At the r²SCAN level, Cs₂CuNbTe₄ [Fddd] shows a high-frequency relative permittivity of 5.70.

According to r²SCAN, Be₂K₃N₅ [Aea2] has a high-frequency relative permittivity of 3.42, a lowest optic-mode frequency ω_opt,min of 75 cm^-1, a maximum zone-center phonon frequency with LO-TO splitting of 2149 cm^-1 and a dielectric factor 1/ε∞ − 1/ε0 in the Fröhlich coupling of 0.143.

At the r²SCAN level, Ba₂CaCl₆ [P6̄2m] shows a high-frequency relative permittivity of 3.22.

According to r²SCAN, GeLi₂Se₃ [Cmc2₁] has a high-frequency relative permittivity of 5.15, a frequency of the lowest Γ-point optical mode of 49 cm^-1, a maximum zone-center phonon frequency with LO-TO splitting of 377 cm^-1 and a dielectric factor 1/ε∞ − 1/ε0 in the Fröhlich coupling of 0.0633.

According to r²SCAN, O₇SeTe₂ [Pmn2₁] has a high-frequency relative permittivity of 3.97.

At the r²SCAN level, Cs₂K₈O₂₀U₅ [I4/mmm] shows a high-frequency relative permittivity of 3.65.

According to r²SCAN, BAsO3 [R3c] has a high-frequency relative permittivity of 2.99, a frequency of the lowest Γ-point optical mode of 36 cm^-1 and a maximum zone-center phonon frequency with LO-TO splitting of 1398 cm^-1.

According to r²SCAN, BeF₅Na₃ [P4/nmm] has a high-frequency relative permittivity of 1.77, a lowest optic-mode frequency ω_opt,min of 80 cm^-1, a maximum zone-center phonon frequency with LO-TO splitting of 920 cm^-1 and a dielectric factor 1/ε∞ − 1/ε0 in the Fröhlich coupling of 0.383.

According to r²SCAN, AlF₆LiNa₂ [Ibca] has a high-frequency relative permittivity of 1.82.

According to r²SCAN, AlBeF₅ [P321] has a high-frequency relative permittivity of 1.79.

At the r²SCAN level, N₅Na₃O₇SrW₄ [P1] shows a high-frequency relative permittivity of 7.50, a frequency of the lowest Γ-point optical mode of 65 cm^-1, a maximum zone-center phonon frequency with LO-TO splitting of 1103 cm^-1, a total bandwidth of hyperbolic dispersion of 688 cm^-1 and a lowest polar phonon frequency of 65 cm^-1.

At the r²SCAN level, Cs3GaF6 [I4/m] shows a high-frequency relative permittivity of 2.24, a frequency of the lowest Γ-point optical mode of 32 cm^-1 and a maximum zone-center phonon frequency with LO-TO splitting of 524 cm^-1.